Simulation summary

DFT (PBEsol) predicts that Y2NiPdSn intermetallic (space group Imm2) has a DOS near EF (about ±0.2 eV) of 0.641 states/eV per atom. r2SCAN meta-GGA gives PtZn7Ni intermetallic (space group Fmm2) (using the PtZn7Ag cell parameters) a DOS near EF (about ±0.2 eV) of 0.318 states/eV per atom, a Voigt–Reuss–Hill shear modulus of 26.17 GPa, a VRH-averaged elastic modulus E of 71.17 GPa, a Poisson's ratio (Voigt–Reuss–Hill average) of 0.360, a polycrystalline P-wave velocity of 3.618 km s⁻¹ and a polycrystalline transverse sound velocity of 1.693 km s⁻¹. DFT-LDA predicts that yttrium titanium oxide (Y3TiO) (space group Pm-3m) (using the Y3ZrO cell parameters) has a DOS near EF (about ±0.2 eV) of 1.515 states/eV per atom, a spin polarization P close to the Fermi level of 4.50 % and a largest local magnetic moment (spin contribution) of 0.358 μ_B. DFT (PBEsol) gives Al5NAs2Sb2 (space group Cm) (at p = 0.5 GPa) a DOS near EF (about ±0.2 eV) of 0.094 states/eV per atom. optPBE-vdW gives Fe2AgMg3 intermetallic (space group P4/mmm) a DOS near EF (about ±0.2 eV) of 0.665 states/eV per atom, a spin polarization P close to the Fermi level of -49.08 % and a largest local magnetic moment (spin contribution) of 2.355 μ_B. SCAN predicts that Ti2FeCo intermetallic (space group P4/mmm) has a DOS near EF (about ±0.2 eV) of 0.523 states/eV per atom, an average Fermi velocity of 4.013 10⁵ m/s, a spin polarization P close to the Fermi level of 57.17 % and a largest local magnetic moment (spin contribution) of 1.233 μ_B. r2SCAN-L gives Os8Al intermetallic (space group I4/mmm) (using the Fe8Al cell parameters) a DOS near EF (about ±0.2 eV) of 0.886 states/eV per atom. r2SCAN meta-GGA gives zirconium tantalum nickel silicide (ZrTa2NiSi4) (space group Pmm2) (at p = 3 GPa) (remark: doubtful) a DOS near EF (about ±0.2 eV) of 0.343 states/eV per atom. DFT-LDA predicts that Ba2FePbO6 (space group Fm-3m) (remark: not the ground state) has a DOS near EF (about ±0.2 eV) of 0.239 states/eV per atom, a spin polarization P close to the Fermi level of -63.76 % and a largest local magnetic moment (spin contribution) of 2.547 μ_B. r2SCAN meta-GGA gives uranium trisilicide (space group Pm-3m) a DOS near EF (about ±0.2 eV) of 0.705 states/eV per atom, an average Fermi velocity of 4.411 10⁵ m/s, a Voigt–Reuss–Hill shear modulus of 100.7 GPa, a VRH-averaged elastic modulus E of 242.1 GPa, a C11 of 246.0 GPa and a C12 of 80.23 GPa. r2SCAN+rVV10 predicts that Ti3GeO (space group Pm-3m) (using the Ti3PbO cell parameters) has a DOS near EF (about ±0.2 eV) of 0.705 states/eV per atom, a spin polarization P close to the Fermi level of -10.19 % and a largest local magnetic moment (spin contribution) of 0.835 μ_B. DFT-LDA gives ruthenium aluminum silicide (Ru6AlSi) (space group P4/mmm) a DOS near EF (about ±0.2 eV) of 1.598 states/eV per atom. r2SCAN-L predicts that TiFe3Al2 (space group P4/mmm) has a DOS near EF (about ±0.2 eV) of 0.760 states/eV per atom, a spin polarization P close to the Fermi level of -57.34 % and a largest local magnetic moment (spin contribution) of 1.223 μ_B. MS0 gives tungsten digermanide (space group I4/mmm) (+1.2% (001) biaxial strain) a DOS near EF (about ±0.2 eV) of 0.235 states/eV per atom, an average Fermi velocity of 4.453 10⁵ m/s, a strain-induced change in total energy of 4.966 meV per atom and an avg. in-plane stress (+ = tension) of 5.013 GPa. DFT (PBEsol) predicts that YCd2Ga2 intermetallic (space group I4/mmm) has a DOS near EF (about ±0.2 eV) of 0.233 states/eV per atom. HSE06 hybrid DFT gives Ta2AgCo3Ni2 intermetallic (space group Cmmm) a DOS near EF (about ±0.2 eV) of 0.222 states/eV per atom. BLYP gives hafnium vanadium gallium carbide (HfV3Ga2C2) (space group P3m1) a DOS near EF (about ±0.2 eV) of 0.539 states/eV per atom. r2SCAN meta-GGA gives MoSnS2Se2 (space group C2/m) a DOS near EF (about ±0.2 eV) of 0.417 states/eV per atom. r2SCAN meta-GGA gives Ti4InC2O (space group P-6m2) a DOS near EF (about ±0.2 eV) of 0.362 states/eV per atom, a Voigt–Reuss–Hill shear modulus of 125.6 GPa, a VRH-averaged elastic modulus E of 304.0 GPa, a C11 of 372.9 GPa, a C12 of 86.27 GPa and a C13 of 79.32 GPa. DFT (PBEsol) gives PdAuIn intermetallic (space group I4mm) (under uniaxial strain of -1.5% in the [001] direction) a DOS near EF (about ±0.2 eV) of 0.356 states/eV per atom, an average Fermi velocity of 10.41 10⁵ m/s, a strain-induced change in total energy of 0.183 meV per atom and a uniaxial stress (tension positive) of -0.557 GPa. DFT (PBEsol) gives U2OsC2 (space group I4/mmm) (+3.6% biaxial strain in the (001) plane, other dimensions held) a DOS near EF (about ±0.2 eV) of 1.633 states/eV per atom, a spin polarization P close to the Fermi level of 28.06 %, a largest local magnetic moment (spin contribution) of 0.213 μ_B, a strain-induced change in total energy of 50.76 meV per atom and an avg. in-plane stress (+ = tension) of 14.51 GPa. MVS predicts that MgIn2N (space group P63/mmc) (remark: doubtful) has a DOS near EF (about ±0.2 eV) of 0.207 states/eV per atom. r2SCAN meta-GGA gives AgCu intermetallic (space group P2_1/m) (under uniaxial strain of +1.5% in the [001] direction, other dimensions fixed) a DOS near EF (about ±0.2 eV) of 0.297 states/eV per atom, a strain-induced change in total energy of 1.561 meV per atom and a uniaxial stress (tension positive) of 2.510 GPa. DFT (PBEsol) predicts that Y2PdMn3Ga4 intermetallic (space group P-4m2) has a DOS near EF (about ±0.2 eV) of 0.758 states/eV per atom, a spin polarization P close to the Fermi level of -23.69 %, a Voigt–Reuss–Hill shear modulus of 32.68 GPa, a VRH-averaged elastic modulus E of 88.06 GPa, a C11 of 116.8 GPa and a C12 of 73.95 GPa.